crystal	case	method	remark	result
a-InGaO (In:Ga = 1:5)	O atom (neighbours Ga at 1.81 Å (which has 4 O), Ga at 1.85 Å (4 O), Ga at 1.97 Å (5 O)), defect-free, quenched sample 1, 1 eV broadening, energy scale calibrated to ZnO's measured peak	r²SCAN with half a core hole	not checked against measurements; a learned potential made the glass	X-ray absorption cross-section σ at O K-edge peak 1 of 2 1.27 Mb; absolute height of the 2nd of 2 peaks in the oxygen K-edge absorption spectrum 0.49 Mb
dissociation of adsorbed CoH(PF3)4 into adsorbed CoH(PF3)3 and PF3 on Si-terminated CoSi2(111) with 8.1 preadsorbed H atoms per nm²	1.49 nm² cell	harmonic transition-state theory on rev-vdW-DF2	this method missed its lab check on clean surfaces' barriers; the layer has a lower arrangement that the search missed; only an estimate, as no saddle converged; may be too fast, as any rise to the separated fragments isn't counted	log10 k_fwd (s⁻¹) at 200 °C -4.5; log10 k_fwd (s⁻¹) at 300 °C -1.6; log10 k_fwd (s⁻¹) at 400 °C 0.5; log₁₀ of the reaction probability per gas-surface collision at 300 °C, without blocking by the layer -13.1